Formula & System & Theory & Remark & Core-level Ta 4f7/2 binding-energy shift (relative to the substrate's own line) [eV] & Initial-state part of the Ta 4f7/2 shift (relative to the substrate's own line) [eV] & Final-state (screening) part of the Ta 4f7/2 shift (relative to the substrate's own line) [eV] \\
\hline
clean, distorted cubic TaN(100) surface & surface Ta atom (bonded to 5 N, and to Zn and C of the adsorbate; 0.6 Å below the adsorbate-free surface's top heavy atom; one of 2 alike) beside intact adsorbed ZnEt2, adsorbed at an areal density of 0.65/nm² & r2SCAN ΔSCF on r2SCAN+rVV10 geometries & its lab check passed, but had no case like this; the thin slab distorts; the surface is metastable, as it has a lower form; the slab is probably too thin, so it may be 0.4 eV off & -0.16 & -0.25 & 0.09 \\